{"compound": "a-InGaZnO4 at a low density of 4.75 g/cm³", "system": "O atom (bonded to 2 In, 1 Ga and 1 Zn at 1.88 to 2.28 Å), undefected host, quenched structure no. 7", "method": "r2SCAN with semicore states", "remark": "such values missed their lab check; a learned potential made the glass", "quadrupole coupling C_Q of ¹⁷O [MHz]": 2.64}